Calculated properties

Formula, Case, Method, Remark, Result
amorphous InGaZnO4 (cooled at 270 K/ps), "In atom (bonded to 5 O; 2.68 Å from the defect) at interstitial H (charge +1; as a hydroxyl; nearest metals Ga at 2.6 Å, Zn at 2.7 Å, In at 2.7 Å, In at 3.0 Å and In at 3.0 Å)", LAK on r2SCAN geometries, "such values missed their lab check, which had only other elements; a learned potential made the glass; includes a lasting rearrangement of the glass", quadrupole coupling C_Q of ¹¹⁵In 153 MHz
non-crystalline In–Ga–Zn oxide with [In]:[Ga]:[Zn] = 10:1:1, "In atom (bonded to 5 O at 2.01 to 2.23 Å), defect-free, quenched sample 2", r2SCAN meta-GGA, "such values missed their lab check, which had only other elements; a learned potential made the glass", quadrupole coupling C_Q of ¹¹⁵In 343 MHz; field-gradient asymmetry η 0.70
a-In₂O₃, "In atom (bonded to 6 O; 3.19 Å from the defect) at interstitial H (charge -1; as a hydroxyl; nearest metals In at 2.7 Å, In at 2.7 Å, In at 2.8 Å, In at 3.0 Å and In at 3.1 Å)", LAK on r2SCAN geometries, "such values missed their lab check, which had only other elements; a learned potential made the glass; it may ionize in a larger cell; metals trap two of the electrons, and in HSE06 such forms are almost never as stable as charge +1", quadrupole coupling C_Q of ¹¹⁵In 186 MHz
non-crystalline In–Ga–Zn oxide with [In]:[Ga]:[Zn] = 4:2:3, "In atom (bonded to 5 O at 2.04 to 2.20 Å), defect-free, quenched sample 1", r2SCAN with semicore states, "such values missed their lab check, which had only other elements; a learned potential made the glass", quadrupole coupling C_Q of ¹¹⁵In -133 MHz
amorphous In-Zn-O with In:Zn = 2:1, "In atom (bonded to 5 O; 3.46 Å from the defect) at interstitial H (charge +1; as a hydroxyl; nearest metals Zn at 2.7 Å, In at 2.7 Å, In at 2.9 Å, Zn at 3.0 Å and In at 3.2 Å)", LAK on r2SCAN geometries, "such values missed their lab check, which had only other elements; a learned potential made the glass", quadrupole coupling C_Q of ¹¹⁵In 218 MHz
non-crystalline In–Ga–Zn oxide with [In]:[Ga]:[Zn] = 2:1:2, "In atom (bonded to 5 O and 1 H; to 6 O without the defect; 2.01 Å from the defect) at an O vacancy holding two H (charge +2; as one H on metal and a hydroxyl; the missing O was bonded to 2 In and 2 Zn; nearest metals In at 2.2 Å, In at 2.6 Å, Zn at 2.7 Å, Zn at 3.0 Å and In at 3.8 Å)", r2SCAN meta-GGA, "such values missed their lab check, which had only other elements; a learned potential made the glass; the structure isn't a minimum in HSE06", quadrupole coupling C_Q of ¹¹⁵In 198 MHz; field-gradient asymmetry η 0.69
non-crystalline In–Ga–Zn oxide with [In]:[Ga]:[Zn] = 3:1:2, "In atom (bonded to 6 O at 2.15 to 2.30 Å), defect-free, quenched sample 3", r2SCAN meta-GGA, "such values missed their lab check, which had only other elements; a learned potential made the glass", quadrupole coupling C_Q of ¹¹⁵In 149 MHz; field-gradient asymmetry η 0.43
amorphous In-Ga-O with In:Ga = 1:1, "In atom (bonded to 5 O at 2.04 to 2.16 Å) (the lower in coupling of 2 such), defect-free, quenched sample 4", r2SCAN with semicore states, "such values missed their lab check, which had only other elements; a learned potential made the glass; the sign means little, as η is near 1", quadrupole coupling C_Q of ¹¹⁵In -192 MHz
non-crystalline In–Ga–Zn oxide with [In]:[Ga]:[Zn] = 5:1:6, "In atom (bonded to 6 O; 3.84 Å from the defect) at an O vacancy (charge 0; the missing O was bonded to 1 In, 1 Ga and 1 Zn; nearest metals Zn at 1.5 Å, Ga at 1.7 Å, In at 2.7 Å, Zn at 3.2 Å and Zn at 3.4 Å)", HSE06 on r2SCAN geometries, "such values missed their lab check, which had only other elements; a learned potential made the glass; it may ionize in a larger cell", quadrupole coupling C_Q of ¹¹⁵In 113 MHz